First-principles data

Hf on Ga's site in Ga3AlP4 (P-43m) (an ordered alloy) was studied in r²SCAN, where its hafnium Bader net charge at a total defect charge of +1 equals 1.94 e. A top Hf atom (originally bonded to 6 F) carrying 1 CO on amorphous HfOF2 (1.39 nm^2 surface supercell) was studied in r2SCAN+rVV10 (remark: a state may be metastable; one site of one small amorphous model), where its Bader charge of the Hf atom equals 2.85 e, its combined Bader charge of the ligands equals 0.05 e, its displacement of the Hf atom toward the vacuum equals -0.07 Å, its shortest Hf-surface bond distance, d_min equals 2.04 Å and its number of bonds still linking the Hf atom to the surface equals 6. A top Hf atom (originally bonded to 6 F; already out on the surface, 6.3 Å from its lattice site) carrying 4 CF3COO (the surface has 4 F fewer) on fluorinated monoclinic HfO2(-111) surface at a F coverage of 18.3 nm⁻² (rebuilt surface structure, A_cell = 1.31 nm²) was studied in r2SCAN+rVV10 (remark: crowded by its periodic images; includes a rearrangement of the surface; the surface has many rebuilt forms, and lower ones may exist; the surface is metastable, as it has a lower form), where its Bader charge of the Hf atom equals 2.89 e, its combined Bader charge of the ligands equals -2.85 e, its displacement of the Hf atom toward the vacuum equals -0.42 Å, its shortest Hf-surface bond distance, d_min equals 2.13 Å and its number of bonds still linking the Hf atom to the surface equals 2. A top Hf atom (originally bonded to 4 O and 3 Cl) carrying 4 OH (the surface has 4 Cl fewer) on chlorinated monoclinic HfO2(-111) surface at a Cl coverage of 9.2 nm⁻² (1.31 nm^2 surface supercell) was studied in r2SCAN+rVV10 (remark: a state may be metastable; includes the strain of a crowded layer), where its Bader charge of the Hf atom equals 2.73 e, its combined Bader charge of the ligands equals -2.72 e, its displacement of the Hf atom toward the vacuum equals 1.19 Å, its shortest Hf-surface bond distance, d_min equals 2.02 Å and its number of bonds still linking the Hf atom to the surface equals 2.